First-principles data

Within r²SCAN+rVV10, orthorhombic MgInBr3 (010) [Pnma, No. 62] (thickness t = 3.9 Å) (remark: doubtful: it includes the strain energy of another functional's geometry) is found to have a surface energy σ of 0.19 J m-2.
Within PBEsol, monoclinic K2AgAuS2 (010) [C2/m, No. 12] (thickness t = 6.3 Å) is found to have a surface energy σ of 0.18 J m-2.